Computed values

Sn3H12GaN (R3m)
functional: rVV10
calculated min. direct gap: 3.443 eV

beta-MoB, +3.6% (100) biaxial strain, out-of-plane dimension fixed
functional: HSE06
softest optical mode frequency at q = 0 (negative if unstable): 173.3 cm^-1

CsNO3 (Pmmn), ε_biax = +1% in the (100) plane
functional: PBEsol
remark: without LO-TO splitting
maximum zone-center phonon frequency (no LO-TO splitting): 1389 cm^-1

InGaSb2 (Pmm2)
functional: HSE12s+SOC
remark: doubtful
average electron speed at the Fermi level: 12.41 10⁵ m/s

Ta6CN2 (P312)
functional: vdW-DF3-opt2
mean atomic volume: 13 Å^3/atom

RbLiCdO2 (P3m1)
functional: MS-PBEl
remark: doubtful: the cell isn't fully relaxed
mean atomic volume: 16 Å^3/atom

CdHg2Zn2Se5 (R3m), +2.4% biaxial strain in the (0001) plane
functional: Stillinger-Weber (force field)
remark: without LO-TO splitting
maximum zone-center phonon frequency (no LO-TO splitting): 308 cm^-1

AuMgCu2 (P4/mmm)
functional: r²SCAN
DOS within ~0.2 eV of E_F: 0.296 states/eV per atom
average electron speed at the Fermi level: 10.30 10⁵ m/s
Drude plasma energy ħω_p averaged over directions: 8.640 eV
ω_p (basal plane): 8.501 eV
c-axis Drude plasma frequency: 8.910 eV
direction-averaged resistivity scaling figure of merit (ρ_0λ): 7.805 10⁻¹⁶ Ω m²